DFT results

- TbTe(100)/cubic PbTiO$_{3}$(100) contact: r2SCAN+rVV10 with HSE06 band edges (remark: this method failed a lab check: a barrier's change between two metals on one substrate; 4f levels left out) n-type Schottky barrier -0.0825 eV, p-type Schottky barrier 2.79 eV